With r2SCAN, we obtain for rhombohedral Ca1 Pd7 Pt2 Sr2 (#166) a plasma frequency of 2.68 eV, a rms Fermi velocity of 2.42 ×10⁵ m/s, a resistivity times mean free path of 20.8 ×10⁻¹⁶ Ω m², a lowest plasma frequency of 2.43 eV, a highest plasma frequency of 2.80 eV and a resistivity times mean free path along best axis of 19.5 ×10⁻¹⁶ Ω m². With r²SCAN+rVV10, we obtain for hexagonal Ba3 Sc1 Te5 (#193) a plasma frequency of 2.68 eV, a rms Fermi velocity of 7.41 ×10⁵ m/s, a resistivity times mean free path of 71.1 ×10⁻¹⁶ Ω m², a lowest plasma frequency of 0.16 eV, a highest plasma frequency of 4.63 eV and a resistivity times mean free path along best axis of 24.2 ×10⁻¹⁶ Ω m². Calculations on monoclinic Na5 O5 Pb1 (#12) with r2SCAN yield a plasma frequency of 1.15 eV, a rms Fermi velocity of 1.71 ×10⁵ m/s, a resistivity times mean free path of 69.4 ×10⁻¹⁶ Ω m², a lowest plasma frequency of 0.67 eV, a highest plasma frequency of 1.53 eV and a resistivity times mean free path along best axis of 40.5 ×10⁻¹⁶ Ω m². Calculations on tetragonal B4 Ir4 Tb1 (#86) with r2SCAN yield a plasma frequency of 2.43 eV, a rms Fermi velocity of 3.43 ×10⁵ m/s, a resistivity times mean free path of 30.8 ×10⁻¹⁶ Ω m², a lowest plasma frequency of 1.70 eV, a highest plasma frequency of 3.45 eV and a resistivity times mean free path along best axis of 16.9 ×10⁻¹⁶ Ω m². Calculations on tetragonal Al4 Cu1 Pt1 (#123) with r2SCAN yield a plasma frequency of 7.44 eV, a rms Fermi velocity of 10.3 ×10⁵ m/s, a resistivity times mean free path of 9.49 ×10⁻¹⁶ Ω m², a lowest plasma frequency of 6.87 eV, a highest plasma frequency of 7.71 eV and a resistivity times mean free path along best axis of 8.76 ×10⁻¹⁶ Ω m². Calculations on tetragonal Pt3 Sc2 Sr1 (#123) with r2SCAN yield a plasma frequency of 5.78 eV, a rms Fermi velocity of 6.94 ×10⁵ m/s, a resistivity times mean free path of 10.8 ×10⁻¹⁶ Ω m², a lowest plasma frequency of 4.67 eV, a highest plasma frequency of 6.26 eV and a resistivity times mean free path along best axis of 9.74 ×10⁻¹⁶ Ω m². Calculations on hexagonal Ca6 Rh1 Sb2 (#189) with r²SCAN+rVV10 yield a plasma frequency of 1.86 eV, a rms Fermi velocity of 3.57 ×10⁵ m/s, a resistivity times mean free path of 58.0 ×10⁻¹⁶ Ω m², a lowest plasma frequency of 0.90 eV, a highest plasma frequency of 2.96 eV and a resistivity times mean free path along best axis of 25.1 ×10⁻¹⁶ Ω m². Calculations on rhombohedral O12 Sc6 Ta1 (#148) with r2SCAN yield a plasma frequency of 0.92 eV, a rms Fermi velocity of 0.94 ×10⁵ m/s, a resistivity times mean free path of 59.7 ×10⁻¹⁶ Ω m², a lowest plasma frequency of 0.88 eV, a highest plasma frequency of 0.94 eV and a resistivity times mean free path along best axis of 56.4 ×10⁻¹⁶ Ω m². With r2SCAN, we obtain for Y5Os4Si14 (P21/c) a plasma frequency of 1.59 eV, a rms Fermi velocity of 2.28 ×10⁵ m/s, a resistivity times mean free path of 50.2 ×10⁻¹⁶ Ω m², a lowest plasma frequency of 1.19 eV, a highest plasma frequency of 2.06 eV and a resistivity times mean free path along best axis of 35.6 ×10⁻¹⁶ Ω m². With r2SCAN, we obtain for tetragonal Cr8 Rh1 (#139) a plasma frequency of 2.41 eV, a rms Fermi velocity of 2.05 ×10⁵ m/s, a resistivity times mean free path of 20.1 ×10⁻¹⁶ Ω m², a lowest plasma frequency of 2.24 eV, a highest plasma frequency of 2.71 eV and a resistivity times mean free path along best axis of 15.8 ×10⁻¹⁶ Ω m². With r2SCAN, we obtain for hexagonal Au6 La2 Sr1 (#191) a plasma frequency of 4.47 eV, a rms Fermi velocity of 5.56 ×10⁵ m/s, a resistivity times mean free path of 15.0 ×10⁻¹⁶ Ω m², a lowest plasma frequency of 3.53 eV, a highest plasma frequency of 4.87 eV and a resistivity times mean free path along best axis of 13.3 ×10⁻¹⁶ Ω m². With r²SCAN+rVV10, we obtain for orthorhombic cupric selenide a plasma frequency of 3.42 eV, a rms Fermi velocity of 4.52 ×10⁵ m/s, a resistivity times mean free path of 20.2 ×10⁻¹⁶ Ω m², a lowest plasma frequency of 3.19 eV, a highest plasma frequency of 3.71 eV and a resistivity times mean free path along best axis of 15.4 ×10⁻¹⁶ Ω m². Calculations on orthorhombic In2 Ni1 (#70) with r2SCAN yield a plasma frequency of 5.00 eV, a rms Fermi velocity of 7.09 ×10⁵ m/s, a resistivity times mean free path of 15.4 ×10⁻¹⁶ Ω m², a lowest plasma frequency of 4.49 eV, a highest plasma frequency of 5.64 eV and a resistivity times mean free path along best axis of 13.2 ×10⁻¹⁶ Ω m². Calculations on orthorhombic Rh2 Sc7 Te2 (#44) with r2SCAN yield a plasma frequency of 1.51 eV, a rms Fermi velocity of 1.62 ×10⁵ m/s, a resistivity times mean free path of 38.0 ×10⁻¹⁶ Ω m², a lowest plasma frequency of 0.98 eV, a highest plasma frequency of 2.10 eV and a resistivity times mean free path along best axis of 21.1 ×10⁻¹⁶ Ω m². Calculations on tetragonal In4 Ni1 Pd1 (#140) with r2SCAN yield a plasma frequency of 5.81 eV, a rms Fermi velocity of 7.74 ×10⁵ m/s, a resistivity times mean free path of 12.0 ×10⁻¹⁶ Ω m², a lowest plasma frequency of 4.94 eV, a highest plasma frequency of 6.20 eV and a resistivity times mean free path along best axis of 11.0 ×10⁻¹⁶ Ω m². Calculations on tetragonal Ge2 Nb1 Ti1 Y2 (#115) with r2SCAN yield a plasma frequency of 2.59 eV, a rms Fermi velocity of 3.36 ×10⁵ m/s, a resistivity times mean free path of 24.9 ×10⁻¹⁶ Ω m², a lowest plasma frequency of 0.34 eV, a highest plasma frequency of 3.17 eV and a resistivity times mean free path along best axis of 16.8 ×10⁻¹⁶ Ω m².